DFT results

DD-PBE0 on HSE06 geometries predicts that the complex formed by F at the N position and Mn at the Ga position in GaN (defect charge +2, total spin 2, approximate point group Cs) has a net spin on all the F atoms of 0.06 electrons, a net spin on all the Ga atoms of 0.09 electrons, a net spin on all the Mn atoms of 3.82 electrons and a net spin on all the N atoms of 0.03 electrons. PBEsol on HSE06 geometries gives the complex formed by F at the O position and F in an interstitial position in baddeleyite (ZrO2) (defect charge +1, S = 1/2, O position (3 × Zr, d_avg = 2.09 Å), ~C1 point symmetry) a net spin on all the F atoms of 0.16 electrons, a net spin on all the O atoms of 0.87 electrons and a net spin on all the Zr atoms of -0.03 electrons.